Computed values

Compound & Symmetry & Theory & Average volume per atom [Å3/atom] \\
\hline
InAuCu$_{2}$ & P4/mmm, tetragonal & LAK & 16 \\